According to HSE06, F incorporated on the O sublattice adjacent to Si incorporated on the Ge sublattice (F_O–Si_Ge) in quartz-type GeO2 (charge 0, spin 1/2, about C1 symmetry, nucleus: Ge with 3 O at 1.77 to 1.78 Å, with the most spin) (remark: this charge is never the stable one) has a quadrupole coupling eQVzz/h of ⁷³Ge of -9.04 MHz, a field-gradient asymmetry η of 0.77, a net spin on the atom (in its Voronoi cell) of 0.502 electrons, a net s spin on the atom (in its PAW sphere) of 0.215 electrons, a net p spin on the atom (in its PAW sphere) of 0.161 electrons and a net d spin on the atom (in its PAW sphere) of 0.007 electrons.